Computed values

Calculations on Zn substituting for Ag in La5AgSn2 (space group I4/mmm) (1 in 4) with DFT-HSE06 yield a DOS near EF (about ±0.4 eV) of 0.878 states/eV per atom. Calculations on Hf substituting for La in SrLaAgSe3 (space group C2/m) (1 in 6) with DFT-r2SCAN yield an a-axis lattice constant of 18.52 Å, a b-axis length of 4.207 Å, a lattice constant c of 8.700 Å, a doped-site bond distance d_avg, averaged over the 6 nearest neighbours of 2.739 Å and a relative change in volume per atom of -2.796 %. With HSEsol, we obtain for a nanosheet of LaFI2 an ionisation energy of 7.14 eV. With DFT-PBEsol, we obtain for the (0001) surface of Pt7Au2 (space group P-31m) (6.9 Å film) a DOS near EF (about ±0.2 eV) of 1.832 states/eV per atom. With DFT-r2SCAN, we obtain for Ga_Ni× (site 3 of 5) in CrNi14Ga (space group P4/mmm) (32-atom cell) a mean outward displacement of first-shell atoms from the defect site of 0.030 Å and a max. displacement of host atoms of 0.034 Å. Calculations on Ba2SnPb3Te6 (space group Cm) with DFT-r2SCAN yield a volume per atom of 37.5 Å³/atom. With DFT-r2SCAN, we obtain for Al_Ti in alpha-Ti (space group P63/mmc) (1 in 36) a DOS near EF (about ±0.4 eV) of 1.104 states/eV per atom. Calculations on v_Pt× (site 1 of 5) in Pt5Se8Te2 (space group P3m1) (45-atom cell) with vdW-DF3-opt1 yield a DOS near EF (about ±0.4 eV) of 0.353 states/eV per atom.